Calculated properties

Within ωB97X-D3(BJ), the exchange reaction TiF$_4$(g) + Ga(CH$_3$)$_3$(g) → Ti(CH$_3$)F$_3$(g) + Ga(CH$_3$)$_2$F(g) is found to have a S(products) − S(reactants) at 298 K and 1 bar of 23.5 J/(mol K) and a zero-point energy correction to the reaction enthalpy of -1.8 kJ/mol.

Within ωB97M-V/SMD//B3LYP-D4, the aqueous cleavage of the Si-O bond of Si(OSiH3)(OH)F-OSiH3 (a cluster model of SiO2) by two HF (3 further explicit waters, etchant at 1 mol/L, its parts already together, associative path) (remark: this method missed its lab check) is found to have an E$_{elec}$(RC) rel. to isolated reactants of -42.2 kJ/mol, an electronic energy of transition state 1 (silicon–fluorine bond formation) referenced to the infinitely separated reactants of -27.8 kJ/mol, an electronic energy of the first intermediate (adduct) relative to the separated reactants of -47.4 kJ/mol, a TS2 electronic energy (3 × H transfer, vs. free reactants) of -23.8 kJ/mol, a ΔE$_{el}$(separated reactants → adduct IM2) of -30.9 kJ/mol and an electronic energy of the third transition state (Si–O bond breaking) with respect to the separated reactants of -27.6 kJ/mol.

Ca substituting for Al paired with an O monovacancy in sapphire (Al$_2$O$_3$) (charge +2, spin 1/2, about C1 symmetry, nucleus: O with 3 Al at 1.84 to 1.91 Å and 1 Ca at 2.33 Å, 2.67 Å from the atom with the most spin) was studied in HSE, where its smallest-magnitude principal value of the ¹⁷O hyperfine tensor equals 0.74 MHz, its ¹⁷O HFC principal value A$_{ii}$ (second largest in magnitude) equals 0.80 MHz, its principal component of A(¹⁷O) with the largest absolute value equals -12.6 MHz and its core correction A$_{1c}$ to the ¹⁷O Fermi-contact hyperfine coupling equals 3.40 MHz.

F on O's site next to Ti on Hf's site in HfZrO4 [Pc] (polar orthorhombic phase, Hf and Zr in alternate (001) planes, charge +2, spin 1/2, on the O site with 1 Hf and 2 Zr at a mean 2.11 Å, about C1 symmetry) was studied in r2SCAN on HSE06 geometries, where its total spin population on the F atoms equals 0.00 electrons, its total spin population on the Hf atoms equals -0.01 electrons, its total spin population on the O atoms equals 1.05 electrons, its total spin population on the Ti atoms equals -0.03 electrons and its total spin population on the Zr atoms equals -0.01 electrons.

Within r2SCAN+rVV10//rev-vdW-DF2, HfH(NH)F* dissociation to Hf(NH)F* + H* on the HfN(100) surface exposing both Hf and N (remark: the same calculation in rev-vdW-DF2 missed its lab check) is found to have an activation energy from the adsorbed reactant of 0.76 eV.

Within PBEsol on HSE06 geometries, an O vacancy (charge +2; 0.2 Å into the amorphous SiO2 from the interface; nearest its centre are Si at 1.6 Å, O at 1.8 Å and O at 1.8 Å) in a stack of Si$_3$N$_4$ with an overlayer of SiO$_2$ (remark: atoms' shifts narrowly missed their lab check; one small model of the interface; the defect has rebonded away from its first site) is found to have a defect-induced initial-state ΔE$_B$(Si 2p) for one atom at a distance of 3.1 Å from the defect center of 1.26 eV, a defect-induced initial-state ΔE$_B$(O 1s) for one atom at a distance of 3.2 Å from the defect center of 0.74 eV, a defect-induced initial-state ΔE$_B$(O 1s) for one atom at a distance of 3.4 Å from the defect center of 0.74 eV, a defect-induced initial-state ΔE$_B$(Si 2p) for one atom at a distance of 3.5 Å from the defect center of 1.13 eV and a defect-induced initial-state ΔE$_B$(Si 2p) for one atom at a distance of 3.6 Å from the defect center of 1.43 eV.

Within HSE06 on r2SCAN geometries, a Ga atom (bonded to 5 O; to 4 O without the defect; 3.76 Å from the defect) at interstitial H (charge -1; as H on metal; nearest metals Zn at 1.7 Å, In at 1.8 Å, In at 2.6 Å, In at 3.3 Å and Ga at 3.7 Å) in amorphous In-Ga-Zn oxide (In:Ga:Zn = 3:2:1) (remark: such values missed their lab check; a learned potential made the glass; usually not the lowest form at this charge; the sign means little, as η is near 1) is found to have a ⁷¹Ga quadrupolar coupling constant C_Q of -18.3 MHz.

Within B3LYP-D4/C-PCM, the second transition-state structure for breaking the Ge-O bond between Ge(OH)$_3$ and OGe(OH)$_3$ in a GeO$_2$ cluster model through acid hydrolysis by H$_3$O⁺ in aqueous solution (no further explicit waters, etchant at 1 mol/L, associative path; at this point: Ge-O breaks) is found to have a Ge–O(leaving group) distance of 2.536 Å and an imag. freq. (abs. value) of 39 1/cm.

The reaction O-WF5* + glycol → O-WF4(OCH2CH2OH)* + HF (co-reactant's ligand exchange; following O-H* + WF6 → O-WF5* + HF; the grafted W is bonded to one O of the surface) on α-cristobalite SiO2(101) with 4.9 single silanols per nm² (1.63 nm² cell) was studied in rev-vdW-DF2//r2SCAN+rVV10 (remark: r2SCAN+rVV10 missed its lab check on barriers), where its energy barrier relative to the adsorbed reactants equals 0.82 eV, its saddle-point energy relative to the reactant asymptote equals -0.20 eV and its reverse activation energy relative to the adsorbed products equals 0.82 eV.

Within r2SCAN+rVV10//rev-vdW-DF2, the reaction Co(iPr-amd)2(g) + 2/3 Si3H8(g) → CoSi2(s) + 2 HiPr-amd(g) + 5/3 H2(g) (HiPr-amd: N,N'-diisopropylacetamidine, iPr-amd: N,N'-diisopropylacetamidinate) (remark: this method missed its lab check, putting depositions too far uphill) is found to have an electronic energy change of the reaction, ΔE of -3.12 eV, a Δ$_r$G at 200 °C, p$_i$ = 1 bar for every gas of -4.20 eV, a Δ$_r$G at 300 °C, p$_i$ = 1 bar for every gas of -4.44 eV and a Δ$_r$G at 400 °C, p$_i$ = 1 bar for every gas of -4.69 eV.

a nitrogen dangling bond with three Al neighbours plus an added F atom, near the interface of an Al$_2$O$_3$ on Al$_{0.25}$Ga$_{0.75}$N(0001) stack (1.3 Å deep in Al$_{0.25}$Ga$_{0.75}$N, interface 2, N-face (000$\bar{1}$) Al$_{0.25}$Ga$_{0.75}$N/Al$_2$O$_3$) was studied in r²SCAN (remark: one site in one model; the site was built around H, so may be tight; a lower structure may be missing; the passivant doesn't stay bonded at the defect; the defect moves or rebonds away from this site; not checked against measurements), where its E$_b$(F) at constant q = -1 (vs. free F atom, E$_b$ > 0 means bound) equals 2.69 eV, its F binding energy relative to the gas-phase atom (positive when bound, E$_F$ midway between the VBM and CBM of Al$_{0.25}$Ga$_{0.75}$N) equals 2.69 eV and its fluorine binding energy referenced to the isolated atom in the n-type limit (Fermi energy at the CBM of Al$_{0.25}$Ga$_{0.75}$N, positive if favorable) equals 4.11 eV.

La substituting for Zr in monoclinic O$_2$Zr (charge +2, spin 3/2, about C1 symmetry, nucleus: Zr with 7 O at 2.01 to 2.35 Å, 7.51 Å from the atom with the most spin) was studied in HSE (remark: a lower, rearranged state exists; the isotropic part lacks core polarization), where its b(⁹¹Zr) (axial hf coupling, A∥ = a + 2b) equals -0.44 MHz.

an interstitial Ag in p-OSG (SiCOH), CH3/Si = 2/3 (charge state +2, E$_F$ at midgap, averaged over the lowest-energy site of each cell) was studied in r2SCAN+rVV10 on r2SCAN geometries (remark: not checked against measurements; the glass is a bond-switching model), where its solution energy with respect to elemental bulk Ag equals 5.94 eV and its solution energy with a gas-phase Ag atom as reference equals 2.77 eV.

The band of the O-H stretch of hydrogen-bonded OH bonded to In and Zn (one mode per cell) at the reacting site before the step O-H* + AlMe3 → O-AlMe2* + CH4 on a-InGaZnO$_4$ (6.9 OH/nm²) (1.2 nm² supercell) was studied in rev-vdW-DF2 (remark: not checked against measurements; one small patch, and a learned potential made the glass), where its IR intensity per cell from the dynamic dipole normal to the surface equals 8.1 km/mol.

the reaction PF2* → PF* + F* on Al/Ru-terminated RuAl(110) was studied in rev-vdW-DF2 (remark: not checked against measurements), where its reaction energy with each species adsorbed separately equals -0.15 eV.

a freestanding (10$\bar{1}$0)-oriented film of wurtzite ZnO (P63mc, 6 cation layers thick) (2×1 lateral cell (34 Å²), no adsorbates, 1 substitutional Mg at Zn sites, dopants in cation layer 1 from the surface) was studied in one-shot HSE06 on r2SCAN+rVV10 orbitals and geometries (remark: the same calculation in r2SCAN+rVV10 missed its lab check), where its segregation energy from the film center, negative if favorable equals 0.023 eV per Mg.

the aqueous cleavage of the Si-H bond of SiH2(NH2)-H (a cluster model of hydrogen-rich nitride or polysilazane) by F⁻ (explicit solvation by 3 further H2O, 1 mol dm⁻³ etchant, by an associative mechanism) was studied in DLPNO-CCSD(T)/CBS//B3LYP-D4 plus ωB97M-V/SMD solvation (remark: this method missed its lab check), where its Gibbs free energy of the third intermediate (adduct) relative to the separated reactants at 25 °C equals 32.5 kJ/mol, its G$_{rel}$ of the 4th TS (Si–H bond-breaking step, 25 °C, separated reactants as reference) equals 74.9 kJ/mol, its Int4 free energy relative to the separate reactants at 25 °C (bond broken, new group on the centre) equals 43.0 kJ/mol, its TS5 Gibbs energy minus the sum of the isolated reactant Gibbs energies (2 H transfers, T = 25 °C) equals 53.2 kJ/mol and its G(product complex) − G(separated reactants) at 25 °C equals -55.3 kJ/mol.

Within r²SCAN, Mg substituting for In paired with N substituting for P in zinc-blende InP (lowest-energy structure taken separately for each charge) is found to have a minimum principal component of the elastic dipole tensor, charge state -1, Fermi level at the valence band maximum (positive for expansion) of -12.9 eV, an intermediate principal value of the force dipole tensor (elastic dipole, positive for dilation of the crystal) in the -1 charge state, E$_F$ at the valence band top of -12.9 eV and a most positive principal value of the elastic dipole tensor for charge state -1, Fermi level pinned at the VBM (positive for an expansive defect) of -12.3 eV.

inward transport of atomic carbon at the ScSi (010) facet terminated by scandium (axes c < a < b, 1.7 C atoms/nm², from its most stable site up to 2.15 Å deep to that 2.15 to 4.3 Å deep) was studied in rev-vdW-DF2 + harmonic transition-state theory (remark: not checked against measurements; a host atom moved far off its site), where its decadic logarithm of the 200 °C rate coefficient in s⁻¹ equals -5.2, its decadic logarithm of the 300 °C rate coefficient in s⁻¹ equals -2.1 and its decadic logarithm of the 400 °C rate coefficient in s⁻¹ equals 0.0.

Within RPBE, a single Ti atom adsorbed on Os(0001) (remark: the same calculation in r2SCAN+rVV10 missed its lab check on barriers) is found to have a lowest hopping diffusion barrier of 0.396 eV.

a shorted capacitor of polar (Pca21) Hf0.5Zr0.5O2 (111) between Ru(0001) electrodes (6 cation planes thick, ordered alloy, hcp Ru strained to fit the film, abrupt single-domain model, polarization counted from cubic fluorite, with In in place of all the outermost cations and 1/2 O removed for each outermost cation at its top interface) was studied in RPBE on r2SCAN+rVV10 geometries (remark: not checked against measurements; such voltages were far off in lab checks, mostly with the wrong sign), where its (φ$_n$^top − φ$_n$^bottom)/e at zero displacement field equals 0.76 V.

An O atom (neighbours Zn at 2.03 Å (which has 4 O), Zn at 2.03 Å (4 O), In at 2.12 Å (5 O), In at 2.21 Å (5 O)) in amorphous In-Zn oxide (In:Zn = 1:1) (defect-free, quenched sample 7, 1 eV broadening, energy scale calibrated to ZnO's measured peak) was studied in LAK with a full core hole on r2SCAN geometries (remark: such values missed their lab check; a learned potential made the glass), where its E$_{onset}$ (O K-edge, σ = 0.25 Mb) equals 531.28 eV, its spectral centroid E$_c$ of the oxygen K-edge absorption in the range 528 to 548 eV equals 538.31 eV, its location of the 1st of 4 maxima in the O K-edge absorption cross-section equals 532.3 eV, its absorption peak position E$_{peak}$ at the O K edge (peak 2 of 4) equals 534.7 eV, its photon energy at the 3rd of 4 O K-edge absorption maxima equals 537.6 eV and its photon energy of the 4th of 4 absorption maxima at the oxygen K edge equals 543.4 eV.

Within rev-vdW-DF2//r2SCAN+rVV10, the etch reaction AgCl(s) + CO(g) → AgCl(CO)(g) of AgCl (bulk) [Fm-3m] (remark: only r2SCAN+rVV10 has a lab check's verdict) is found to have an energy of the overall reaction per atom removed of 0.66 eV.

a single W adatom on Al(111) with 0.25 ML Pd substituted into the top layer was studied in RPBE (remark: not checked against measurements; the adatom is metastable, as it's lower once it enters or rearranges the surface; it may sink or react before it hops; the adatom is partly embedded, or the surface buckles under it; functionals disagree on its spin; the added element's arrangement is assumed), where its lowest hopping diffusion barrier equals 1.198 eV and its E$_a$ (exchange mechanism, adatom with surface atom) equals 0.019 eV.